First-principles data

| Formula | Space group | Theory | Remark | top zone-centre optical mode [cm-1] |
|---|---|---|---|---|
| Ga2Al3As4Sb | R3m | PET-MAD-S 1.6 (machine-learned potential) | without LO-TO splitting | 381 |